| Compound | Symmetry | System | Theory | Remark | Result |
|---|---|---|---|---|---|
| Li2ZnBrCl3 | Cm | - | PBEsol | - | mean electronic relative permittivity 2.849; long-wavelength refractive index (mean over directions) 1.688 |
| Ge1 O6 S1 Sr1 | P312 | - | PBEsol | without LO-TO splitting | highest zone-center phonon 777 cm-1 |
| RbNiSbF6 | P3 | - | HSE06 | - | calculated band gap 5.25 eV |
| Nb4GeSn3 | P-43m | - | PBEsol | without LO-TO splitting | highest zone-center phonon 264 cm-1 |
| Al1 Mg1 Rh1 Ti1 | F-43m | - | WC | - | calculated band gap 0.73 eV |
| Ca1 O4 Os1 | I41/a | - | AM05 | doubtful: it includes the strain energy of another functional's geometry | formation energy -1.59 eV/atom |
| TaPt | P4/mmm | - | HSE06 | - | density of states within about 0.2 eV of the Fermi level 0.364 states/eV per atom; mean Fermi velocity 8.999 10⁵ m/s |
| rock salt gallium monoarsenide | - | - | HISS | - | density of states within about 0.2 eV of the Fermi level 0.461 states/eV per atom; mean Fermi velocity 10.11 10⁵ m/s |
| Pb2 S1 Se3 | R-3m | - | PET-OMat-S (machine-learned potential) | - | volume 29.2 Å³/atom |
| Al4 Ga1 In1 P6 | P3m1 | (0001) biaxial strain, ε = -3% | PBEsol | - | lowest optical phonon at the zone centre (negative if imaginary) 42.54 cm⁻¹; mean electronic relative permittivity 9.031; long-wavelength refractive index (mean over directions) 3.005; birefringence (extraordinary less ordinary index) 0.078 |
| Cr3 Hf2 Mn1 | R-3m | +1.2% strain applied along the [11-20] axis | HSE06 | - | volume 14.3 Å³/atom |
| Al4NSb3 | I-42m | +4.5% uniaxial strain along [110] | r2SCAN-L | doubtful: the gap is so narrow that the bands may be crossed or inverted | calculated smallest direct gap 0.440 eV |